Computed values

## YHf₄N₄ (I4/m, tetragonal)
r2SCAN results
magnetic moment: 0.00 μ_B/atom

## CaO2 (C2/c)
r2SCAN results
magnetic moment: 0.00 μ_B/atom

## Sr2In2O5 (Pnma)
r2SCAN results
magnetic moment: 0.00 μ_B/atom

## La₃Ni₂Cu₃ (Cmcm, orthorhombic)
r2SCAN results
magnetic moment: 0.00 μ_B/atom

## Sc₂Ru (Fd-3m, cubic)
PBEsol results
magnetic moment: 0.00 μ_B/atom

## CuZn₂AlSe₄ (I-42m, tetragonal)
r2SCAN results
magnetic moment: 0.00 μ_B/atom

## Cr₄₇C₄₈Sb (P-62m, hexagonal)
r2SCAN results
magnetic moment: 0.00 μ_B/atom

## BaTiF6 (R-3m)
r2SCAN results
magnetic moment: 0.00 μ_B/atom

## Ti₅VC₅ (C2/m, monoclinic)
r2SCAN results
magnetic moment: 0.00 μ_B/atom

## Ti₆In₂N (P4/mmm, tetragonal)
r2SCAN results
remark: the magnetic order is undecided
magnetic moment: 0.53 μ_B/atom

## Y₃HfSb₅ (P6₃/mcm, hexagonal)
r²SCAN+rVV10 results
magnetic moment: 0.00 μ_B/atom

## MnPdSb₆ (C2/m, monoclinic)
r2SCAN results
magnetic moment: 0.00 μ_B/atom